[r2SCAN-D4//rev-vdW-DF2] solid C2H8Br2Si2 (SMILES Br[SiH2]CC[SiH2]Br), molecular crystal, space group 61 (Pbca), unit cell of 4 formula units (remark: the same calculation in rev-vdW-DF2 missed its lab check on differences between like compounds; melting and decomposition are ignored): log10 of the vapor pressure in Pa at -25 °C = 1.5, log10 of the vapor pressure in Pa at 25 °C = 3.9, log10 of the vapor pressure in Pa at 75 °C = 5.6, sublimation temperature at 1 Torr vapor pressure = 260 K